Computed values

NiRuCu₃ (No. 44), shear strain of +1.12% between the [010] and [100] directions
functional: HSE06 hybrid DFT
theoretical band-gap energy: 0.0 eV

Hf₄Mo (No. 69)
functional: vdW-DF-cx
remark: doubtful: it includes the strain energy of another functional's geometry
total energy with respect to the R3̄m structure: 96.53 meV/atom